PET-OMat-S (machine-learned potential) gives molybdenum titanium nitride (MoTi₅N₆) (space group No. 123) a polycrystalline shear modulus in the Voigt-Reuss-Hill approximation of 132.6 GPa, a Hill-averaged Young's modulus of 342.8 GPa, an elastic constant C11 of 462.9 GPa, an elastic constant C12 of 231.1 GPa, an elastic constant C13 of 139.4 GPa and an elastic constant C33 of 533.6 GPa.